Calculated properties

compound & case & method & remark & result \\
\hline
clean Cu(111) surface & Si atom (bonded to O and 3 C) of intact adsorbed SiMe3(OH), adsorbed at an areal density of 1.14/nm² & r2SCAN+rVV10 & - & bond length Si-O 1.69 Å; shortest bond length Si-C 1.85 Å; longest bond length Si-C 1.86 Å; height above the adsorbate-free surface's top heavy atom 3.6 Å \\
two-layer ZrSSe-on-GaSe stack in AbbA BcA order, S-Zr-Se from the bottom within ZrSSe & atomic planes listed from the bottom, A/B/C for anions, layers strained to share one in-plane unit cell & HSE06 on r2SCAN+rVV10 geometries & not checked against measurements & valence band maximum relative to the vacuum above (at 0.18 of the way from Γ to K) -6.302 eV; share of the valence band maximum on layer 1 from the bottom 89 %; share of the valence band maximum on layer 2 from the bottom 11 %; conduction band minimum relative to the vacuum above (at M) -5.028 eV; share of the conduction band minimum on layer 1 from the bottom 1 %; share of the conduction band minimum on layer 2 from the bottom 99 % \\
gaseous RhCp(CO)(thf) & name: carbonyl(cyclopentadienyl)(tetrahydrofuran)rhodium & ωB97X-D3(BJ) & - & zero-point energy 5.791 eV \\
Q³ α-cristobalite SiO$_2$(101) surface (4.9 SiOH nm⁻²) & band of the bend of OH bonded to Hf and Si (one mode per cell) at the reacting site before the step O-HfI3* + H2O → O-HfI2(OH)* + HI (earlier: HfI4 binds at O-H and loses I as HI), 1.6 nm² surface cell & rev-vdW-DF2 & not checked against measurements & infrared intensity (per cell, field normal to the surface) 100 km/mol \\